First-principles data

At the HSE06 ΔSCF on r2SCAN+rVV10 geometries level, a C atom (in C7H6O; bonded to H and 2 C; one of 5 alike) of reacted benzaldehyde (turned into C8H9O (with CH3 from the slab, on Si)) on amorphous SiO2 surface with Si-CH3 species at an areal density of 4.1 nm⁻² (coverage = 0.69/nm2) (remark: not checked against measurements; one small patch, and a learned potential made the glass; other products may be lower) shows a core-level C 1s binding-energy shift (relative to C bonded to H and 2 C in gaseous benzaldehyde, 1.39 and 1.39 Å from its heavy neighbours) of -1.62 eV.